Simulation summary

Compound & Symmetry & System & Theory & Remark & Result \\
\hline
rutile vanadium dioxide & P4$_{2}$/mnm & uniaxial strain ε = -1% along [110] & PET-OMat-S (machine-learned potential) & doubtful: it relaxed to a cell whose proportions differ from the given one's by over 8% & energy relative to the unstrained structure 1.251 meV/atom; axial stress under uniaxial loading (tensile positive) -4.017 GPa \\
rock-salt strontium sulfide & Fm$\bar{3}$m & uniaxial ε_[111] = +1.6%, ε$_{⊥}$ = 0 & r2SCAN & - & energy relative to the unstrained structure 1.755 meV/atom; axial stress under uniaxial loading (tensile positive) 1.411 GPa \\
BaSiF6 & Fm-3m & +4.5% biaxial strain in the (001) plane & r2SCAN+D3(BJ) & - & energy relative to the unstrained structure 26.20 meV/atom; direction-averaged in-plane stress σ$_{ip}$ (positive for tension) 4.050 GPa \\
Mg$_{5}$S$_{4}$Te & I$\bar{4}$m2 & +2% biaxial (001) strain at constant perpendicular cell length & MACE-MPA-0 (machine-learned potential) & - & energy relative to the unstrained structure 6.351 meV/atom; direction-averaged in-plane stress σ$_{ip}$ (positive for tension) 1.954 GPa \\
potassium tantalate (KTaO$_{3}$) & Pm$\bar{3}$m & -0.75% (110) biaxial strain & WC & - & energy relative to the unstrained structure 1.907 meV/atom; direction-averaged in-plane stress σ$_{ip}$ (positive for tension) -3.210 GPa \\
BaSe$_{4}$W & I4$_{1}$/amd & +2% biaxial (001) strain at constant perpendicular cell length & PBEsol & - & energy relative to the unstrained structure 3.754 meV/atom; direction-averaged in-plane stress σ$_{ip}$ (positive for tension) 0.789 GPa \\
Co$_{2}$NbSi$_{2}$Ta & P$\bar{4}$m2 & +0.75% (001) biaxial strain & WC & - & energy relative to the unstrained structure 1.985 meV/atom; direction-averaged in-plane stress σ$_{ip}$ (positive for tension) 2.925 GPa \\
H$_{2}$HfSe & R$\bar{3}$m & -3% biaxial (0001) strain at constant perpendicular cell length & r2SCAN+D3(BJ) & - & energy relative to the unstrained structure 20.05 meV/atom; direction-averaged in-plane stress σ$_{ip}$ (positive for tension) -9.045 GPa \\
wurtzite gallium nitride & - & +1.5% shear deformation between [0001] and [1$\bar{1}$00] & PBEsol+D3 & - & energy relative to the unstrained structure 0.706 meV/atom; τ 1.338 GPa \\
Cd$_{5}$S$_{3}$Se$_{2}$ & I$\bar{4}$m2 & uniaxial strain ε = +2% along [001] & Stillinger-Weber (force field) & - & energy relative to the unstrained structure 2.511 meV/atom; axial stress under uniaxial loading (tensile positive) 1.558 GPa \\
Al$_{2}$Ru & I4/mmm & uniaxial ε_[001] = +2.25%, ε$_{⊥}$ = 0 & PBEsol & - & energy relative to the unstrained structure 5.731 meV/atom; axial stress under uniaxial loading (tensile positive) 5.736 GPa \\
Cd$_{3}$Mg$_{2}$SSe$_{4}$ & R3m & +0.75% (0001) biaxial strain & vdW-DF2 & - & energy relative to the unstrained structure 0.687 meV/atom; direction-averaged in-plane stress σ$_{ip}$ (positive for tension) 0.574 GPa \\